Crystal; Space group; System; Theory; Result; measured
stannite Cu2CdGeSe4; I-42m; +2.4% uniaxial strain along [110]; HSE06 hybrid DFT; computed band gap 0.78 eV; unstrained Cu2CdGeSe4 (α, stannite type, I-42m): band gap 1.29 eV
Fe-Sn-Pb compound FeSnPb; Ima2; -; r2SCAN meta-GGA; "density of electronic states g(E) within roughly 0.2 eV on either side of the Fermi level 0.542 states/eV per atom; spin polarization around the Fermi energy -21.15 %; largest atomic spin magnetic moment 2.554 μ_B"; -